Computed values

reaction H2* + O* → OH* + H* on Ru/Si-terminated CsCl-type RuSi(110); rev-vdW-DF2; d_TS(H–H) of the breaking bond: 0.96 Å; transition-state H–O distance for the bond being formed: 1.41 Å; rigid-slab imaginary frequency at the first-order saddle point, given as a positive number: 854 cm-1; net QTAIM charge on the adsorbate in the transition state: -1.24 e; ΔE_ZPE‡ for the forward reaction: -0.04 eV
the reaction H2* → 2 H* on Mo(110) precovered with 7.1 CO per nm², 1.12 nm² cell; rev-vdW-DF2; d_TS(H–H) of the breaking bond: 1.09 Å; rigid-slab imaginary frequency at the first-order saddle point, given as a positive number: 863 cm-1; net QTAIM charge on the adsorbate in the transition state: -0.29 e; ΔE_ZPE‡ for the forward reaction: -0.10 eV